Computed values

Formula	Space group	Case	Functional	Result	experiment
Au2C2N2SeS	Pm, #6	-	PBEsol	mean atomic volume 23 Å^3/atom	-
TiTaRh5Pt	Pmm2	-	optB86b-vdW	near-Fermi-level density of states (DOS, window half-width ≈ 0.2 eV) 0.572 states/eV per atom	-
RbAgSiCl6	P312, #149	under 1 GPa pressure	r2SCAN	median optical excitation energy 10.01 eV	-
beta-Cr2N	P-31m, #162	under uniaxial strain of -2.4% in the [0001] direction	PBEsol	calculated bandgap energy 0.0 eV	unstrained Cr2N (P-31m): band gap = 0 eV (metallic, no gap)